Simulation summary

gadolinium cobalt osmium silicide GdCoOsSi₂ [I-4m2] / DFT (r2SCAN) / resistivity times mean free path along worst axis 21.9 ×10⁻¹⁶ Ω m²